Pd3Au4Cu (space group No. 12) by EAM (force field) -> mean atomic volume 15.5 Å^3/atom
MnTe2 (space group Cmcm), neutral Te interstitial, 24-atom cell by rVV10 -> maximum host-atom displacement 1.960 Å
Pb4SnS5 (space group I4/m) by r²SCAN -> mean atomic volume 26.2 Å^3/atom
ullmannite-type IrSbSe (space group No. 198) by HSE12 -> calculated electronic band gap 2.18 eV
Ag3In7Sn2 (space group P3m1), neutral H interstitial, 36-atom cell, from the pure elements by PET-MAD-S 1.6 (machine-learned potential) -> E_f 0.80 eV
Hf2CuGa2 (space group P4/mbm) by HSE -> calculated electronic band gap 0.00 eV
NbWSSe3 (space group Pmn21), sheet, 4 layers by optB88-vdW (remark: doubtful) -> E_vac − EF 5.79 eV
VMoPt12Pd2 (space group No. 139) by MS1 (remark: doubtful: it includes the strain energy of another functional's geometry) -> E_mix (ref. VPt6Pd and MoPt6Pd, both P4/mmm) -0.227 meV/atom